Simulation summary

- EuF₂ (space group Fm-3m): rev-vdW-DF2 compression modulus 72 GPa [measured: bulk modulus = 64.4 GPa (fluorite, 300 K, adiabatic, ultrasonic pulse)]